First-principles data

According to DFT (PBEsol), NiSiP2 (No. 156) has a lowest q = 0 optical phonon frequency ν_opt (minus sign if imaginary) of 99.33 cm-1.
At the SOGGA level, Ni2As (No. 225) shows a lowest q = 0 optical phonon frequency ν_opt (minus sign if imaginary) of 211.1 cm-1.
According to rVV10, MoV2S6 (No. 12) has a lowest q = 0 optical phonon frequency ν_opt (minus sign if imaginary) of -68.87 cm-1.
According to MACE-MPA-0 (machine-learned potential), Ni5Fe2 (No. 166) has a lowest q = 0 optical phonon frequency ν_opt (minus sign if imaginary) of 58.67 cm-1.
At the SevenNet-0 (machine-learned potential) level, SnInPt4Ba2 (No. 164) shows a lowest q = 0 optical phonon frequency ν_opt (minus sign if imaginary) of 24.67 cm-1.
At the PET-OMat-S (machine-learned potential) level, Ir2Nb (No. 141) shows a lowest q = 0 optical phonon frequency ν_opt (minus sign if imaginary) of 56.49 cm-1.
According to MACE-MPA-0 (machine-learned potential), ZnPdSrGe2 (No. 119) has a lowest q = 0 optical phonon frequency ν_opt (minus sign if imaginary) of 19.81 cm-1.
According to DFT (PBEsol), FrSeO2F (No. 11) has a lowest q = 0 optical phonon frequency ν_opt (minus sign if imaginary) of 25.14 cm-1.
According to DFT (PBEsol), CoLaAs2 (No. 129) has a lowest q = 0 optical phonon frequency ν_opt (minus sign if imaginary) of 62.06 cm-1.
At the MACE-MPA-0+D3(BJ) (machine-learned potential) level, MoWSSe3 (No. 11) shows a lowest q = 0 optical phonon frequency ν_opt (minus sign if imaginary) of 22.61 cm-1.
According to DFT (PBEsol), NiHf2Ge2 (No. 12) has a lowest q = 0 optical phonon frequency ν_opt (minus sign if imaginary) of 79.18 cm-1.
According to PET-OMat-S (machine-learned potential), VRu4Ge3 (I4/mmm) has a lowest q = 0 optical phonon frequency ν_opt (minus sign if imaginary) of 105.8 cm-1.